{"compound": "Sr–Pb pair (neutral atoms, isolated)", "system": "lowest potential curve found, separated-atom asymptote set to zero", "method": "scalar-relativistic PBE0", "remark": "not checked against measurements; lacks spin-orbit coupling, which matters here", "interaction energy (1.1 Å apart) [eV]": 186.9, "interaction energy (1.2 Å apart) [eV]": 125.9, "interaction energy (1.3 Å apart) [eV]": 86.29, "interaction energy (1.4 Å apart) [eV]": 59.79, "interaction energy (1.5 Å apart) [eV]": 41.70, "interaction energy (1.6 Å apart) [eV]": 29.19}
{"compound": "an isolated pair of neutral H and Cr atoms", "system": "lowest electronic state found, relative to the separate atoms", "method": "scalar-relativistic r²SCAN", "remark": "not checked against measurements", "interaction energy (0.05 Å apart) [eV]": 4865.3, "interaction energy (0.07 Å apart) [eV]": 3093.5, "interaction energy (0.1 Å apart) [eV]": 1840.3, "interaction energy (0.125 Å apart) [eV]": 1303.2, "interaction energy (0.15 Å apart) [eV]": 972.1, "interaction energy (0.2 Å apart) [eV]": 594.2}